Calculated properties

compound & case & theory & remark & log10 of the net rate per site in s⁻¹ at 150 °C, for this reaction in the absence of competing ones & log10 of the net rate per site in s⁻¹ at 250 °C, for this reaction in the absence of competing ones & log10 of the net rate per site in s⁻¹ at 350 °C, for this reaction in the absence of competing ones \\
\hline
a-SiO2 (4.1 OH/nm²) & reaction O-H* + HfCl4 → O-HfCl3* + HCl at a full inhibitor layer of methanesulfonic acid (bound by MeSO3H + OH* → CH3SO3* + H2O; 3.4 per nm²), less one molecule per cell,, 1.45 nm² surface unit cell, gas-phase pressure of 10 Pa & transition-state theory on HSE06-D3(BJ)//r²SCAN+rVV10 & not checked against measurements; one patch of a glass that a learned potential made; the slab has a lower form; with estimated vibrations & 2.7 & 3.0 & 2.4 \\
bare Ru(0001) surface & reaction Ru(C6H6)(chd) → Ru(chd)* + C6H6* (Ru(C6H6)(chd) = (benzene)(1,3-cyclohexadiene)ruthenium) at a full inhibitor layer of butanethiol (bound by BuSH → C4H9S* + ½ H2; 5.7 per nm²), 1.57 nm² surface unit cell, gas-phase pressure of 10 Pa & transition-state theory on rev-vdW-DF2//r²SCAN+rVV10 & not checked against measurements; a surface atom is drawn up, over an unknown barrier; from a constrained structure, not a true saddle; the final products' energy is unknown; the top may be a constrained point on the way into the layer; with estimated vibrations & -81.9 & -66.5 & -56.0 \\
amorphous Si3N4 with 4.3 NH2 and 4.3 NH per 100 Å² of surface & reaction [C4H7O2]* + HfCl4 → Cl* + [C4H7O2]HfCl3 at a full inhibitor layer of butanoic acid (bound by nPrCOOH + NH2* → C4H7O2* + NH3; 4.3 per nm²), less one molecule per cell,, 1.16 nm² surface unit cell, gas-phase pressure of 10 Pa & transition-state theory on optB88-vdW//r²SCAN+rVV10 & not checked against measurements; an unconfirmed saddle; its edge-sharing tetrahedra may be unusually reactive; one patch of a glass that a learned potential made; the slab has a lower form; with estimated vibrations & -8.9 & -4.8 & -3.5 \\